Computed values

## zinc blende gallium monoarsenide, Hf at the Ga position (Hf(Ga)), charge 0, spin 1/2, about D2 symmetry
HSE06 results
total net spin on arsenic atoms: 0.19 electrons
total net spin on gallium atoms: 0.17 electrons
total net spin on hafnium atoms: 0.64 electrons

## diamond-cubic Ge in Fd-3m, As on Ge's site next to a vacancy of Ge, at the measured lattice, charge 0, spin 1/2, about Cs symmetry
PBEsol on HSE06 geometries results
remark: probably depends on the cell's size; sensitive to the k-mesh
total net spin on arsenic atoms: 0.01 electrons
total net spin on germanium atoms: 0.99 electrons